Simulation summary

rhombohedral SnSb2Se2Te2 (No. 160), nanosheet, 1 layer
functional: LDA
remark: doubtful
electron affinity: 4.91 eV